DFT results

crystal; space group; method; nearest neighbours (Ti–Se) [Å]; nearest neighbours (Mn–Se) [Å]; nearest neighbours (Na–Se) [Å]
TiMn3Na4Se8; R-3m; r2SCAN; 2.59; 2.62; 2.95